Calculated properties

CrAg$_3$S$_4$ (chromium silver sulfide) in P$\bar{4}$3m, no. 215; HSE06 hybrid DFT (remark: doubtful); bulk modulus: 23 GPa
Mo$_2$P$_3$ (molybdenum phosphide) in P$\bar{6}$m2, no. 187, +2.25% biaxial strain in (0001), no Poisson relaxation; PET-MAD-S 1.6 (machine-learned potential); energy relative to the unstrained cell: 16.18 meV/atom; mean in-plane stress, positive in tension: 7.254 GPa
ordered Ba$_{0.25}$Sr$_{0.75}$O in Pm$\bar{3}$m, no. 221; HSE06+BSE; refractive index at 589 nm with excitons: 2.013
SrAuGe$_3$ (strontium gold germanide) in I4mm, no. 107; r2SCAN meta-GGA; formation energy: -0.42 eV per atom
InAl$_4$P$_4$Sb in R3m, no. 160, uniaxial [11$\bar{2}$0] strain of +3%, laterally clamped; GAM; energy relative to the unstrained cell: 8.028 meV/atom; uniaxial stress, positive in tension: 3.617 GPa
TiSiC$_2$ in R3m, no. 160; LDA (VWN); hole mass (harmonic mean over directions): 1.374 m_e
CaCu2Zn2 in I4/mmm; r2SCAN meta-GGA; phonon-limited resistivity at 300 K: 10.6 μΩ cm
TiWPtCu in Pmmm; MACE-MPA-0 (machine-learned potential) (remark: doubtful: it relaxed to a cell whose proportions differ from the given one's by over 8%); bulk modulus: 232 GPa
MgTaGe (magnesium tantalum germanide) in P4/nmm, no. 129; r2SCAN+SOC; density of states within about 0.2 eV of the Fermi level: 0.369 states/eV per atom
Cs$_2$SrFeO$_6$ (cesium strontium iron oxide) in Fm$\bar{3}$m, no. 225; PET-OMat-S (machine-learned potential) (remark: not the ground state); longitudinal speed of sound in a polycrystal: 4.448 km/s; transverse speed of sound in a polycrystal: 2.399 km/s; elastic Debye temperature: 308.8 K
CsAcSeTe in R3m, no. 160; PET-OMat-S (machine-learned potential); bulk modulus: 24 GPa
CaZrHf2O7 in C2, +1% biaxial strain in the (001) plane; DFT (PBEsol) (remark: without LO-TO splitting); highest zone-center phonon: 826 cm⁻¹